Calculated properties

[r2SCAN+rVV10] bare Mo(110), reaction Mo(NMe2)4 → C8H23MoN4* + H* (by C-H scission; Mo(NMe2)4 = tetrakis(dimethylamido)molybdenum) at a full inhibitor layer of acetylacetone (enol) (bound by Hacac → C5H7O2* + ½ H2; 3.3 per nm²), less one molecule per cell,, 1.54 nm² cell (remark: an unconfirmed saddle): reacting C-H distance at the transition state = 1.74 Å, reacting H-Mo distance at the transition state = 1.99 Å, reacting C-Mo distance at the transition state = 3.45 Å
[r2SCAN+rVV10] bare Ru(0001) surface, reaction Hf(MeCp)2Me(OMe) → C14H19HfO* + H* (by C-H scission; Hf(MeCp)2Me(OMe) = methoxo(methyl)bis(methylcyclopentadienyl)hafnium) at a full inhibitor layer of acetylacetone (enol) (bound by Hacac → C5H7O2* + ½ H2; 2.5 per nm²), less one molecule per cell,, surface cell area 1.57 nm²: reacting C-H distance at the transition state = 1.60 Å, reacting H-Ru distance at the transition state = 1.62 Å, reacting C-Ru distance at the transition state = 2.11 Å
[r2SCAN+rVV10] bare Cu(111) surface, reaction Hf(OiPr)4 → C12H27HfO4* + H* (by C-H scission; Hf(OiPr)4 = tetraisopropoxohafnium) at a full inhibitor layer of butanethiol (bound by BuSH → C4H9S* + ½ H2; 6.1 per nm²), less one molecule per cell,, surface cell area 1.48 nm² (remark: an unconfirmed saddle): reacting C-H distance at the transition state = 1.75 Å, reacting H-Cu distance at the transition state = 1.81 Å, reacting C-Cu distance at the transition state = 2.08 Å
[r2SCAN+rVV10] bare W(110) surface, reaction HfCp(NMe2)3 → C11H22HfN3* + H* (by C-H scission; HfCp(NMe2)3 = (cyclopentadienyl)tris(dimethylamido)hafnium) at a full inhibitor layer of hexafluoroacetylacetone (enol) (bound by Hhfac → C5HO2F6* + ½ H2; 2.0 per nm²), surface cell area 1.48 nm²: reacting C-H distance at the transition state = 1.60 Å, reacting H-W distance at the transition state = 1.86 Å, reacting C-W distance at the transition state = 2.50 Å